Relaxed structures from a DFT study of an ordered monolayer of the phosphonic acid C4H11O3P (R-PO(OH)2 → RPO3H* + H*, R = butyl, H* on a surface anion) on bare tetragonal SrTiO3(001), SrO-ended

They can include metastable forms, forms that only their symmetry keeps from distorting, and reference structures, such as a clean host or a free molecule. Many lattices were held, and may come from another functional. Learned potentials proposed many of the starting structures, and made any amorphous part.

A slab (12 C, 33 H, 37 O, 3 P, 12 Sr and 8 Ti atoms), relaxed in rev-vdW-DF2 with the first 20 atoms held:
105
Lattice="5.5023 0 0 0 11.0046 0 0 0 36" pbc="T T F"
O 5.495 0.001 1
O 2.754 2.752 1
O 5.495 5.503 1
O 2.754 8.255 1
Sr 2.751 0.003 1.193
Sr 5.499 2.754 1.193
Sr 2.751 5.505 1.193
Sr 5.499 8.256 1.193
Ti 5.501 0.002 2.918
O 1.31 1.441 2.95
Ti 2.749 2.753 2.918
Ti 5.501 5.505 2.918
O 1.31 6.943 2.95
Ti 2.749 8.256 2.918
O 4.061 1.313 2.957
O 4.188 4.064 2.957
O 1.437 4.192 2.951
O 4.061 6.816 2.957
O 4.188 9.567 2.957
O 1.437 9.694 2.951
O 0.039 10.955 4.879
Sr 5.491 2.709 4.976
O 2.752 2.891 4.95
Sr 2.731 5.515 5.01
O 5.501 5.452 5.018
O 2.714 8.235 4.961
Sr 0.015 8.303 4.993
Sr 2.742 10.986 4.984
O 4.037 1.305 6.723
O 1.272 1.521 6.808
Ti 2.774 2.709 6.859
Ti 5.492 5.485 6.927
O 3.995 6.761 6.928
Ti 2.771 8.297 6.865
O 4.25 9.494 6.862
Ti 0.013 0.039 6.976
O 1.262 7.008 7.01
O 1.513 9.738 6.968
O 1.498 4.263 7.077
O 4.242 4.015 7.159
O 5.413 0.063 8.773
O 2.669 2.354 8.871
Sr 2.684 5.642 8.916
Sr 0.036 8.366 8.895
O 0.032 5.776 9.016
O 2.925 8.383 9.005
Sr 0.156 2.674 9.074
Sr 2.821 10.917 9.289
H 3.118 2.982 9.488
H 5.251 5.323 9.838
H 2.658 8.025 9.907
O 3.913 4.04 10.561
O 1.448 4.004 11.04
O 2.063 6.989 11.016
O 5.217 1.464 11.233
O 1.339 10.442 11.235
O 5.183 7.827 11.368
O 4.293 10.154 11.385
H 4.556 9.152 11.505
P 2.832 3.642 11.604
H 3.897 1.779 11.666
P 0.069 0.066 11.755
O 2.897 2.084 11.838
H 0.752 4.998 11.969
P 0.912 7.172 12.009
O 0.465 5.767 12.593
H 3.466 5.456 12.943
H 1.723 9.108 13.042
C 3.154 4.428 13.185
H 5.129 3.553 13.49
C 1.435 8.125 13.451
C 5.483 0.153 13.569
H 2.193 4.495 13.721
H 3.465 7.411 13.697
H 4.575 0.745 13.785
H 2.113 0.233 13.944
H 5.279 10.141 13.94
H 1.321 1.802 14.003
C 4.21 3.751 14.068
H 0.529 8.266 14.068
C 1.195 0.743 14.288
C 2.566 7.571 14.321
H 3.834 2.77 14.41
H 2.28 6.589 14.735
H 4.854 5.626 14.874
H 3.202 9.504 15.039
C 4.529 4.649 15.265
C 2.899 8.531 15.467
H 1.025 3.87 15.651
C 1.062 0.616 15.808
H 3.599 4.833 15.835
H 4.925 7.812 15.885
H 1.978 8.726 16.046
H 0.165 1.169 16.139
H 0.872 10.563 16.065
C 0.099 4.102 16.203
H 3.191 0.547 16.274
H 2.489 2.178 16.352
C 3.985 8.028 16.418
C 2.292 1.115 16.565
H 5.272 3.179 16.705
H 3.675 7.099 16.923
H 0.353 4.836 16.986
H 4.207 8.777 17.196
H 2.168 1.011 17.655

A slab (12 C, 33 H, 37 O, 3 P, 12 Sr and 8 Ti atoms), relaxed in rev-vdW-DF2 with the first 20 atoms held:
105
Lattice="5.5023 0 0 0 11.0046 0 0 0 36" pbc="T T F"
O 5.495 0.001 1
O 2.754 2.752 1
O 5.495 5.503 1
O 2.754 8.255 1
Sr 2.751 0.003 1.193
Sr 5.499 2.754 1.193
Sr 2.751 5.505 1.193
Sr 5.499 8.256 1.193
Ti 5.501 0.002 2.918
O 1.31 1.441 2.95
Ti 2.749 2.753 2.918
Ti 5.501 5.505 2.918
O 1.31 6.943 2.95
Ti 2.749 8.256 2.918
O 4.061 1.313 2.957
O 4.188 4.064 2.957
O 1.437 4.192 2.951
O 4.061 6.816 2.957
O 4.188 9.567 2.957
O 1.437 9.694 2.951
O 2.69 2.842 4.932
O 0.043 10.964 4.893
Sr 5.486 2.708 4.973
O 0.082 5.527 4.998
Sr 2.768 5.488 5.001
O 2.671 8.22 4.985
Sr 0.021 8.293 5.007
Sr 2.737 10.976 4.981
O 3.974 1.277 6.736
Ti 2.763 2.73 6.844
O 1.224 1.56 6.88
O 4.265 4.01 6.918
Ti 0.027 5.511 6.915
O 3.979 6.742 6.908
Ti 2.785 8.275 6.887
O 4.243 9.476 6.864
Ti 0.012 0.056 6.975
O 1.52 9.758 7.025
O 1.542 4.287 7.087
O 1.237 7.029 7.151
O 5.323 0.07 8.757
O 2.929 2.472 8.876
O 5.282 5.411 8.949
Sr 2.812 5.541 8.96
O 3.015 8.369 9.042
Sr 0.061 8.492 8.998
Sr 5.44 2.778 9.074
Sr 2.802 10.971 9.13
H 2.442 2.939 9.604
H 0.292 5.759 9.715
H 2.634 8.055 9.895
O 1.383 6.81 10.67
O 1.615 3.815 10.754
O 1.252 10.199 10.968
O 5.334 1.405 11.18
O 4.046 4.174 11.169
O 4.238 10.19 11.357
O 4.733 7.742 11.541
H 4.353 9.176 11.543
H 3.957 1.716 11.636
P 0.119 10.975 11.625
P 2.764 3.53 11.729
O 2.959 1.956 11.834
P 0.497 6.97 11.932
H 4.973 4.985 11.991
O 0.087 5.596 12.578
H 1.775 8.737 12.751
C 1.501 7.767 13.2
H 2.449 7.204 13.274
C 0.311 0.066 13.438
C 2.495 4.066 13.431
H 2.563 5.165 13.431
H 0.683 1.089 13.631
H 1.463 3.817 13.724
H 3.723 0.499 13.823
H 1.104 10.387 13.769
H 4.53 3.467 13.959
H 4.132 9.806 13.988
C 4.505 10.824 14.203
C 3.518 3.464 14.409
H 5.245 8.117 14.436
H 3.261 2.407 14.592
C 0.824 7.933 14.57
H 0.615 5.846 15.11
H 1.227 8.841 15.052
H 3.859 5.273 15.519
C 1.017 6.776 15.545
C 4.662 0 15.712
C 3.56 4.231 15.732
H 2.099 6.613 15.691
H 5.049 1.015 15.912
H 2.563 0.463 16.109
H 5.43 10.308 16.093
H 2.541 4.283 16.157
H 2.985 9.752 16.316
H 0.029 3.527 16.357
C 3.352 10.783 16.466
C 4.51 3.627 16.764
H 4.774 7.204 16.788
C 0.361 7.065 16.895
H 4.174 2.627 17.077
H 0.768 7.99 17.34
H 0.527 6.247 17.613
H 3.469 10.939 17.55
H 4.57 4.256 17.666

A slab (12 C, 33 H, 37 O, 3 P, 12 Sr and 8 Ti atoms), relaxed in rev-vdW-DF2 with the first 20 atoms held:
105
Lattice="5.5023 0 0 0 11.0046 0 0 0 36" pbc="T T F"
O 5.495 0.001 1
O 2.754 2.752 1
O 5.495 5.503 1
O 2.754 8.255 1
Sr 2.751 0.003 1.193
Sr 5.499 2.754 1.193
Sr 2.751 5.505 1.193
Sr 5.499 8.256 1.193
Ti 5.501 0.002 2.918
O 1.31 1.441 2.95
Ti 2.749 2.753 2.918
Ti 5.501 5.505 2.918
O 1.31 6.943 2.95
Ti 2.749 8.256 2.918
O 4.061 1.313 2.957
O 4.188 4.064 2.957
O 1.437 4.192 2.951
O 4.061 6.816 2.957
O 4.188 9.567 2.957
O 1.437 9.694 2.951
O 2.793 2.808 4.883
O 5.5 10.863 4.945
Sr 2.737 0.043 4.977
Sr 5.49 2.782 4.976
Sr 2.768 5.475 5.001
O 5.45 5.509 4.966
O 2.767 8.297 5.016
Sr 5.477 8.254 4.997
O 1.268 1.462 6.71
O 4.014 1.223 6.81
Ti 0.027 0.055 6.852
O 1.521 4.279 6.861
Ti 0.036 5.479 6.872
O 1.218 7.021 6.88
Ti 2.739 8.273 6.934
Ti 2.771 2.739 6.967
O 4.296 3.995 7.02
O 3.999 6.72 7.053
O 4.252 9.478 7.082
O 1.502 9.755 7.14
O 2.614 2.647 8.758
O 5.421 0.395 8.865
Sr 5.438 8.115 8.895
O 0.293 5.393 8.997
Sr 2.843 5.363 9.04
O 2.709 7.974 9.004
Sr 2.911 0.109 9.06
Sr 0.084 2.847 9.167
H 0.374 10.774 9.478
H 2.468 8.471 9.815
H 5.428 5.702 9.875
O 1.2 9.741 10.535
O 4.568 6.702 10.84
O 4.042 3.469 11.036
O 4.257 9.786 11.049
O 2.557 1.32 11.269
O 1.507 3.58 11.361
H 1.689 4.578 11.58
O 2.278 5.939 11.638
P 0.145 10.13 11.606
H 1.199 0.999 11.699
P 2.865 2.763 11.68
O 0.207 0.683 11.856
H 3.575 8.839 11.898
P 3.587 6.634 12.017
O 3.223 8.082 12.521
H 0.901 8.292 12.874
C 0.64 9.328 13.142
H 4.713 4.888 13.215
H 1.615 9.815 13.327
C 2.998 2.809 13.484
C 4.432 5.927 13.451
H 5.385 6.483 13.522
H 3.133 3.864 13.749
H 3.93 2.283 13.754
H 0.855 2.596 13.784
H 3.692 10.699 13.757
H 1.782 1.155 14.21
C 1.794 2.258 14.261
H 4.62 8.485 14.401
C 5.27 9.367 14.403
H 4.983 0.502 14.644
C 4.378 10.587 14.617
H 2.69 5.503 14.696
C 3.645 6.057 14.761
H 3.352 7.11 14.911
H 0.44 9.258 15.276
C 1.814 2.724 15.721
H 1.71 3.824 15.739
H 4.689 4.505 15.844
H 2.937 9.535 15.866
C 3.58 10.431 15.911
C 4.444 5.575 15.972
H 5.413 6.11 15.993
H 2.935 0.292 16.113
H 5.221 2.312 16.179
H 2.805 2.51 16.164
C 0.721 2.103 16.589
H 0.827 1.008 16.65
H 4.255 10.308 16.776
H 2.742 5.258 17.301
C 3.708 5.789 17.293
H 3.5 6.86 17.456
H 0.75 2.502 17.616
H 4.297 5.426 18.15

A slab (12 C, 33 H, 37 O, 3 P, 12 Sr and 8 Ti atoms), relaxed in rev-vdW-DF2 with the first 20 atoms held:
105
Lattice="5.5023 0 0 0 11.0046 0 0 0 36" pbc="T T F"
O 5.495 0.001 1
O 2.754 2.752 1
O 5.495 5.503 1
O 2.754 8.255 1
Sr 2.751 0.003 1.193
Sr 5.499 2.754 1.193
Sr 2.751 5.505 1.193
Sr 5.499 8.256 1.193
Ti 5.501 0.002 2.918
O 1.31 1.441 2.95
Ti 2.749 2.753 2.918
Ti 5.501 5.505 2.918
O 1.31 6.943 2.95
Ti 2.749 8.256 2.918
O 4.061 1.313 2.957
O 4.188 4.064 2.957
O 1.437 4.192 2.951
O 4.061 6.816 2.957
O 4.188 9.567 2.957
O 1.437 9.694 2.951
O 2.728 2.709 4.925
O 0.017 5.539 4.915
Sr 2.744 0.004 4.985
Sr 5.48 2.803 4.956
Sr 2.722 5.508 4.992
Sr 0.01 8.205 5.01
O 2.727 8.256 4.987
O 0.048 10.993 4.963
Ti 2.724 2.766 6.834
O 1.242 3.953 6.844
Ti 5.481 0.013 6.872
O 4.269 1.522 6.858
O 3.964 4.256 6.855
Ti 2.771 8.22 6.899
O 4.004 9.779 6.902
O 1.521 1.248 6.985
Ti 5.479 5.463 7.023
O 1.521 6.776 7.002
O 4.265 7.041 6.985
O 1.254 9.537 7.041
O 0.057 5.297 8.811
O 2.907 2.814 8.901
Sr 2.733 10.973 8.867
O 5.279 0.229 8.954
Sr 5.421 2.78 8.955
Sr 0.126 8.172 8.955
O 2.75 8.417 8.978
Sr 2.681 5.482 9.186
H 2.387 2.576 9.719
H 3.112 8.049 9.821
H 0.092 10.816 9.809
O 4.175 6.912 10.65
O 0.798 9.772 10.822
O 1.364 2.274 11.008
O 1.175 6.781 11.014
O 2.853 4.296 11.436
O 3.092 10.7 11.382
P 5.292 6.43 11.588
H 4.229 4.55 11.736
O 5.229 4.872 11.812
H 3.456 1.038 11.894
H 1.937 7.738 11.851
P 1.87 9.93 11.906
P 2.346 2.954 11.974
O 3.634 2.031 12.149
O 2.334 8.513 12.418
H 4.974 8.295 12.997
H 0.771 0.67 13.114
C 4.977 7.208 13.185
H 3.921 6.959 13.396
C 1.191 10.695 13.393
H 0.844 3.909 13.538
C 1.706 3.232 13.64
H 0.331 10.069 13.688
H 1.33 2.281 14.044
H 3.087 4.812 14.196
H 1.411 7.046 14.169
H 3.01 0.499 14.263
C 0.347 6.845 14.386
H 3.695 3.18 14.516
C 2.225 10.771 14.527
C 2.788 3.812 14.565
H 0.255 5.766 14.6
H 2.736 9.793 14.612
H 5.406 8.723 15.344
C 5.42 7.654 15.616
H 1.07 1.074 15.822
C 1.633 0.126 15.892
H 4.372 7.402 15.869
C 2.33 3.922 16.021
H 1.44 4.573 16.077
H 0.893 10.366 16.188
H 2.004 2.931 16.378
H 3.752 5.463 16.623
H 1.865 7.689 16.595
H 3.466 0.998 16.696
C 0.814 7.452 16.837
H 4.314 3.801 16.916
C 3.427 4.458 16.939
C 2.716 0.235 16.966
H 3.25 10.281 17.08
H 0.783 6.41 17.193
H 0.508 8.101 17.674
H 2.297 0.506 17.948
H 3.087 4.529 17.984

A slab (4 C, 11 H, 17 O, 1 P, 6 Sr and 4 Ti atoms), relaxed in rev-vdW-DF2 with the first 10 atoms held:
43
Lattice="5.5023 0 0 0 5.5023 0 0 0 36" pbc="T T F"
O 5.495 0.001 1
O 2.754 2.752 1
Sr 2.751 0.003 1.193
Sr 5.499 2.754 1.193
Ti 5.501 0.002 2.918
O 1.31 1.441 2.95
Ti 2.749 2.753 2.918
O 4.061 1.313 2.957
O 4.188 4.064 2.957
O 1.437 4.192 2.951
O 2.624 2.709 4.946
O 0.101 0.06 4.951
Sr 0.038 2.749 5.017
Sr 2.76 5.489 4.958
O 4.139 4.078 6.703
O 3.998 1.289 6.787
Ti 0.029 0.029 6.894
Ti 2.828 2.761 6.87
O 1.41 4.192 6.984
O 1.266 1.473 7.161
O 5.193 5.345 8.808
Sr 2.723 5.455 8.834
O 3.144 2.935 8.927
Sr 0.183 2.878 9.315
H 5.122 0.27 9.748
H 2.78 2.501 9.75
O 1.931 1.458 10.659
O 1.307 4.539 10.875
O 5.052 0.905 11.091
P 1.008 0.455 11.416
H 2.347 3.52 12.724
H 3.467 0.326 12.842
H 4.816 3.653 13.008
C 1.333 0.539 13.188
H 1.247 1.604 13.458
C 2.714 5.475 13.57
H 0.523 0.004 13.71
C 2.756 3.946 13.654
C 4.173 3.414 13.872
H 4.183 2.322 13.99
H 2.096 3.612 14.479
H 3.008 0.392 14.55
H 4.637 3.857 14.771

A slab (4 C, 11 H, 17 O, 1 P, 6 Sr and 4 Ti atoms), relaxed in rev-vdW-DF2 with the first 10 atoms held:
43
Lattice="5.5023 0 0 0 5.5023 0 0 0 36" pbc="T T F"
O 5.495 0.001 1
O 2.754 2.752 1
Sr 2.751 0.003 1.193
Sr 5.499 2.754 1.193
Ti 5.501 0.002 2.918
O 1.31 1.441 2.95
Ti 2.749 2.753 2.918
O 4.061 1.313 2.957
O 4.188 4.064 2.957
O 1.437 4.192 2.951
O 0.079 0.071 4.951
Sr 0.042 2.75 5.012
O 2.634 2.7 4.954
Sr 2.768 5.488 4.969
O 4.178 4.035 6.715
O 3.957 1.258 6.839
Ti 0.033 0.04 6.899
Ti 2.827 2.771 6.877
O 1.454 4.241 6.964
O 1.225 1.515 7.168
O 5.222 5.309 8.792
Sr 2.712 5.483 8.903
O 3.099 2.964 8.961
Sr 0.146 2.891 9.283
H 5.09 0.265 9.722
H 2.729 2.538 9.784
O 1.788 1.492 10.658
O 4.91 0.88 10.999
O 1.234 4.564 11.005
P 0.867 0.497 11.43
H 4.036 1.814 12.953
H 0.866 2.912 12.959
C 1.066 0.761 13.204
H 4.171 4.261 13.305
H 2.148 0.655 13.393
C 0.546 2.132 13.676
H 0.563 5.44 13.736
C 4.528 2.186 13.866
C 4.024 3.596 14.173
H 2.948 3.6 14.405
H 1.033 2.38 14.638
H 4.246 1.496 14.685
H 4.555 4.038 15.034

A slab (4 C, 11 H, 17 O, 1 P, 6 Sr and 4 Ti atoms), relaxed in rev-vdW-DF2 with the first 10 atoms held:
43
Lattice="5.5023 0 0 0 5.5023 0 0 0 36" pbc="T T F"
O 5.495 0.001 1
O 2.754 2.752 1
Sr 2.751 0.003 1.193
Sr 5.499 2.754 1.193
Ti 5.501 0.002 2.918
O 1.31 1.441 2.95
Ti 2.749 2.753 2.918
O 4.061 1.313 2.957
O 4.188 4.064 2.957
O 1.437 4.192 2.951
O 2.639 2.736 4.944
O 0.112 0.003 4.954
Sr 2.728 0.023 5.023
Sr 0.005 2.768 4.968
O 4.196 4.07 6.749
O 4.113 1.348 6.766
Ti 5.459 0.076 6.883
Ti 2.753 2.828 6.88
O 1.329 1.385 7.077
O 1.432 4.149 7.058
O 3.073 2.634 8.826
Sr 0 2.88 8.824
O 5.129 5.354 8.946
Sr 2.656 0.171 9.424
H 2.633 3.075 9.631
H 5.501 0.318 9.752
O 0.715 1.439 10.66
O 1.797 3.682 10.748
P 1.706 2.298 11.517
O 3.039 1.569 11.563
H 4.616 3.389 12.278
H 0.294 4.654 12.693
C 5.357 3.701 13.038
C 0.959 2.638 13.125
H 2.907 4.904 13.435
H 0.56 1.676 13.493
H 1.76 2.948 13.816
H 4.102 0.519 14.077
C 3.607 5.057 14.272
C 4.625 3.92 14.363
H 4.122 2.979 14.656
H 5.361 4.136 15.161
H 3.02 5.156 15.2

A slab (8 C, 22 H, 48 O, 2 P, 18 Sr and 12 Ti atoms), relaxed in rev-vdW-DF2 with the first 30 atoms held:
110
Lattice="-5.5023 11.0046 0 -5.5023 -5.5023 0 0 0 36" pbc="T T F"
O -5.509 0.001 1
O -0.007 0.001 1
O -8.251 2.752 1
O -2.748 2.752 1
O -5.509 5.503 1
O -8.251 8.255 1
Sr -5.506 -2.748 1.193
Sr -8.254 0.002 1.193
Sr -2.751 0.002 1.193
Sr -5.506 2.754 1.193
Sr -8.254 5.505 1.193
Sr -5.506 8.256 1.193
O -4.192 -4.062 2.95
Ti -2.753 -2.749 2.918
Ti -5.504 0.002 2.918
Ti -0.002 0.002 2.918
O -4.192 1.441 2.95
Ti -8.255 2.753 2.918
Ti -2.753 2.753 2.918
Ti -5.504 5.505 2.918
O -4.192 6.943 2.95
O -6.817 -1.438 2.957
O -4.065 -1.311 2.951
O -6.943 1.313 2.957
O -1.441 1.313 2.957
O -6.817 4.064 2.957
O -9.568 4.192 2.951
O -4.065 4.192 2.951
O -6.943 6.816 2.957
O -6.817 9.567 2.957
O -5.454 0.076 4.907
O -2.946 2.834 4.927
O -8.188 8.296 4.908
O -5.415 10.815 4.929
Sr -5.43 -2.673 4.957
Sr -2.819 -0.063 4.965
Sr -8.238 0.013 4.966
Sr -5.516 2.686 5.004
O -8.31 2.776 5.022
O -5.475 5.45 5.021
Sr -8.245 5.522 4.969
Sr -5.573 8.246 5.005
O -1.345 1.408 6.472
O -6.983 -1.259 6.7
O -9.52 6.771 6.718
O -4.137 -1.384 6.803
Ti -0.072 0.05 6.815
Ti -2.709 2.689 6.814
O -6.793 1.459 6.942
Ti -8.29 2.73 6.925
Ti -5.526 5.473 6.924
O -6.798 6.964 6.935
Ti -2.847 -2.789 7.014
Ti -5.545 -0.091 7.016
O -6.978 4.199 7.031
O -4.053 6.777 7.032
O -1.411 -1.269 7.104
O -4.017 1.343 7.114
O -9.692 4.029 7.202
O -4.223 4.064 7.201
O -5.492 -4.894 8.728
O -2.12 2.787 8.709
O -2.934 -2.8 8.88
Sr -8.16 -0.16 8.877
O -5.552 -0.188 8.879
Sr -5.511 2.606 8.876
Sr -8.416 5.594 8.875
Sr -5.663 8.256 8.884
Sr -2.928 -0.174 8.975
O -8.018 2.431 9.122
O -5.82 5.743 9.107
H -0.404 0.03 9.425
H -2.71 2.367 9.394
H -8.497 2.909 9.843
H -5.348 5.27 9.835
Sr -5.46 -2.722 9.965
O -3.659 1.747 10.542
O -1.048 -0.898 10.617
O -9.614 4.059 10.591
O -4.213 4.178 10.642
P -3.398 3.063 11.372
P -5.2 10.355 11.391
O -4.845 -4.67 11.497
O -1.915 3.418 11.455
H -6.992 7.806 11.564
H -5.201 0.586 11.985
H -5.986 5.5 12.089
H -3.616 -1.3 12.281
H -7.759 5.555 12.335
H -4.605 7.652 12.458
C -6.766 7.48 12.596
C -6.794 5.954 12.686
H -5.266 -1.827 12.802
C -4.43 -1.141 13.015
C -4.888 0.316 13.008
C -4.065 2.746 13.034
H -5.148 2.961 13.037
C -5.344 9.607 13.039
H -2.816 0.965 13.08
C -5.431 8.07 13.063
H -7.584 7.902 13.208
C -3.796 1.291 13.474
H -6.221 10.063 13.533
H -5.78 0.433 13.649
H -9.955 4.444 13.595
H -3.587 3.474 13.709
H -6.655 5.62 13.729
H -4.017 -1.435 13.995
H -5.247 7.728 14.098
H -3.714 1.245 14.574

A slab (8 C, 22 H, 48 O, 2 P, 18 Sr and 12 Ti atoms), relaxed in rev-vdW-DF2 with the first 30 atoms held:
110
Lattice="-5.5023 11.0046 0 -5.5023 -5.5023 0 0 0 36" pbc="T T F"
O -5.509 0.001 1
O -0.007 0.001 1
O -8.251 2.752 1
O -2.748 2.752 1
O -5.509 5.503 1
O -8.251 8.255 1
Sr -5.506 -2.748 1.193
Sr -8.254 0.002 1.193
Sr -2.751 0.002 1.193
Sr -5.506 2.754 1.193
Sr -8.254 5.505 1.193
Sr -5.506 8.256 1.193
O -4.192 -4.062 2.95
Ti -2.753 -2.749 2.918
Ti -5.504 0.002 2.918
Ti -0.002 0.002 2.918
O -4.192 1.441 2.95
Ti -8.255 2.753 2.918
Ti -2.753 2.753 2.918
Ti -5.504 5.505 2.918
O -4.192 6.943 2.95
O -6.817 -1.438 2.957
O -4.065 -1.311 2.951
O -6.943 1.313 2.957
O -1.441 1.313 2.957
O -6.817 4.064 2.957
O -9.568 4.192 2.951
O -4.065 4.192 2.951
O -6.943 6.816 2.957
O -6.817 9.567 2.957
O -5.45 0.056 4.904
O -2.939 2.842 4.922
O -10.936 5.379 4.892
Sr -5.482 -2.716 4.969
Sr -8.215 0.002 4.971
Sr -2.792 -0.021 4.953
Sr -5.506 2.665 5.003
O -8.296 2.769 5.005
Sr -8.297 5.478 4.985
O -5.481 5.452 5.028
O -8.183 8.302 4.95
Sr -5.513 8.307 5.008
O -1.399 1.385 6.51
O -6.968 -1.283 6.716
Ti -2.783 -2.769 6.839
Ti -2.71 2.695 6.816
O -9.515 6.819 6.761
O -4.111 -1.39 6.863
O -6.827 1.438 6.935
Ti -8.259 2.71 6.9
Ti -5.518 5.462 6.921
Ti -0.055 0.08 6.978
O -6.957 4.171 7.034
O -4.08 6.81 7.025
O -6.832 6.947 6.962
O -1.42 -1.354 7.09
Ti -5.512 -0.106 7.053
O -4.068 1.374 7.081
O -9.657 4.062 7.122
O -4.212 4.093 7.222
O -5.601 -5.019 8.706
O -2.173 2.75 8.723
Sr -5.513 8.252 8.797
Sr -8.152 -0.177 8.92
O -5.582 -0.132 8.884
Sr -2.732 -0.064 8.947
Sr -5.528 2.593 8.886
Sr -8.427 5.549 8.855
O -3.045 -2.866 9.123
O -8.066 2.452 9.141
O -5.84 5.757 9.095
H -2.791 2.399 9.43
H -5.373 5.276 9.82
H -8.518 2.925 9.882
H -7.957 8.445 9.854
Sr -5.556 -2.862 9.994
O -9.724 4.13 10.55
O -3.659 1.778 10.572
O -6.751 9.67 10.588
O -4.318 4.178 10.655
P -5.467 10.196 11.327
P -3.44 3.112 11.387
O -1.976 3.554 11.41
O -5.409 -4.801 11.525
H -7.304 7.601 11.804
H -5.155 0.587 12.005
H -6.172 5.31 12.053
H -4.801 7.468 12.187
H -3.57 -1.296 12.332
H -7.874 5.308 12.6
H -5.229 -1.808 12.835
C -6.872 5.722 12.799
C -6.884 7.25 12.762
C -4.842 0.332 13.031
C -5.492 7.858 12.962
C -5.451 9.397 12.965
C -4.389 -1.128 13.056
H -2.773 1.001 13.064
C -4.044 2.77 13.067
H -5.128 2.975 13.108
C -3.748 1.311 13.482
H -10.034 4.255 13.459
H -7.565 7.638 13.541
H -6.299 9.809 13.54
H -5.734 0.46 13.672
H -3.549 3.495 13.733
H -6.543 5.353 13.786
H -5.089 7.488 13.923
H -3.995 -1.417 14.046
H -3.642 1.256 14.58

A slab (8 C, 22 H, 48 O, 2 P, 18 Sr and 12 Ti atoms), relaxed in rev-vdW-DF2 with the first 30 atoms held:
110
Lattice="-5.5023 11.0046 0 -5.5023 -5.5023 0 0 0 36" pbc="T T F"
O -5.509 0.001 1
O -0.007 0.001 1
O -8.251 2.752 1
O -2.748 2.752 1
O -5.509 5.503 1
O -8.251 8.255 1
Sr -5.506 -2.748 1.193
Sr -8.254 0.002 1.193
Sr -2.751 0.002 1.193
Sr -5.506 2.754 1.193
Sr -8.254 5.505 1.193
Sr -5.506 8.256 1.193
O -4.192 -4.062 2.95
Ti -2.753 -2.749 2.918
Ti -5.504 0.002 2.918
Ti -0.002 0.002 2.918
O -4.192 1.441 2.95
Ti -8.255 2.753 2.918
Ti -2.753 2.753 2.918
Ti -5.504 5.505 2.918
O -4.192 6.943 2.95
O -6.817 -1.438 2.957
O -4.065 -1.311 2.951
O -6.943 1.313 2.957
O -1.441 1.313 2.957
O -6.817 4.064 2.957
O -9.568 4.192 2.951
O -4.065 4.192 2.951
O -6.943 6.816 2.957
O -6.817 9.567 2.957
Sr -5.492 -2.737 4.94
O -5.516 0.102 4.928
O -5.482 5.505 4.936
O -8.251 8.181 4.888
Sr -2.826 -0.028 4.978
O -8.254 2.742 5.001
O -2.769 2.663 4.968
Sr -5.512 2.765 4.98
O -10.951 5.548 4.973
Sr -2.766 5.522 4.978
Sr -8.195 5.551 4.996
Sr -5.541 8.219 4.982
O -4.272 -1.519 6.739
O -7.058 -1.233 6.827
O -1.5 -1.214 6.799
Ti -2.753 -2.743 6.921
Ti -0.025 -0.016 6.857
Ti -8.268 2.81 6.886
Ti -2.707 2.754 6.85
O -4.24 3.96 6.891
O -6.718 6.997 6.937
Ti -5.48 -0.021 6.998
O -1.201 1.54 6.981
O -9.804 3.96 6.986
O -7.024 4.246 6.969
Ti -5.436 5.524 7.033
O -3.944 6.738 7.005
O -3.968 1.262 7.112
O -6.777 1.537 7.112
O -9.5 6.687 7.055
O -2.735 -2.593 8.701
O -5.513 -0.302 8.796
Sr -5.423 2.809 8.783
Sr -5.38 -2.767 8.879
Sr -8.077 0.064 8.904
O -5.459 5.422 8.894
Sr -8.1 5.648 8.963
Sr -5.629 8.215 8.991
Sr -2.9 -0.159 9.083
O -0.305 -0.199 9.085
O -2.538 3.03 9.071
O -8.492 3.009 9.159
H -2.937 2.574 9.847
H -10.799 5.679 9.841
H -7.989 2.642 9.924
O -6.731 1.529 10.706
O -4.181 1.479 10.682
O -9.633 6.844 10.673
O -7.172 7.432 10.928
O -3.524 -1.711 11.103
H -4.06 3.953 11.311
P -8.606 7.808 11.361
P -5.455 1.149 11.488
H -4.669 -0.953 11.647
H -5.201 6.186 11.793
O -5.496 -0.363 11.931
H -3.417 6.29 11.992
H -6.385 3.896 12.237
C -4.252 4.296 12.344
C -4.34 5.823 12.378
H -6.548 9.279 12.701
C -5.524 3.627 12.879
H -3.38 3.95 12.93
C -5.451 2.098 13.034
C -8.741 7.572 13.164
H -4.308 -3.59 13.387
H -4.472 6.184 13.412
H -8.214 6.634 13.413
H -6.315 1.731 13.614
H -4.543 1.805 13.592
H -3.3 -1.358 13.765
C -6.721 9.073 13.771
H -5.75 4.062 13.87
C -2.699 -2.256 13.993
H -6.111 8.182 14.009
H -1.328 0.167 14.344
H -10.694 4.986 14.437
C -0.755 -0.739 14.605
H -2.862 -2.474 15.065
H -6.399 10.083 15.683
